First-principles data

RPBE gives EuZn₂Sb₂ in P3̄m1 (at 6 GPa) (remark: doubtful) a density of states within about 0.2 eV of the Fermi energy of 0.080 states/eV per atom and a spin polarisation in the vicinity of the Fermi level of 48.57 %.